Calculated properties

crystal & symmetry & theory & lowest optical phonon at the zone centre (negative if imaginary) [cm⁻¹] & mean electronic relative permittivity & long-wavelength refractive index (mean over directions) \\
\hline
orthorhombic Li3Cl2At & Imm2 & PBEsol & 55.77 & 3.146 & 1.774 \\